Within RPBE + Boltzmann transport, CoMo$_{2}$B$_{2}$ (#71) (remark: the same calculation in r2SCAN missed its lab check) is found to have an a-axis phonon-limited resistivity at 673 K of 57.9 micro-ohm cm, a ρ$_{b}$(673 K), phonon-limited of 42.6 micro-ohm cm, an electron-phonon resistivity at 673 K along [001] of 74.8 micro-ohm cm and a phonon-limited electrical resistivity at 673 K, averaged over directions of 55.4 micro-ohm cm. CuNiSb$_{2}$ (#164) was studied in RPBE + Boltzmann transport (remark: the same calculation in r2SCAN missed its lab check), where its a-axis phonon-limited resistivity at 673 K equals 21.8 micro-ohm cm, its electron-phonon resistivity at 673 K along [001] equals 39.6 micro-ohm cm and its phonon-limited electrical resistivity at 673 K, averaged over directions equals 25.6 micro-ohm cm. Mo$_{3}$B$_{2}$ (#127) was studied in PBEsol + Boltzmann transport (remark: the same calculation in r2SCAN missed its lab check), where its a-axis phonon-limited resistivity at 673 K equals 45.0 micro-ohm cm, its electron-phonon resistivity at 673 K along [001] equals 72.7 micro-ohm cm and its phonon-limited electrical resistivity at 673 K, averaged over directions equals 51.5 micro-ohm cm. Within r2SCAN + Boltzmann transport, TaB (Cmcm) (remark: this method missed its lab check) is found to have an a-axis phonon-limited resistivity at 673 K of 30.7 micro-ohm cm, a ρ$_{b}$(673 K), phonon-limited of 21.5 micro-ohm cm, an electron-phonon resistivity at 673 K along [001] of 20.6 micro-ohm cm and a phonon-limited electrical resistivity at 673 K, averaged over directions of 23.5 micro-ohm cm.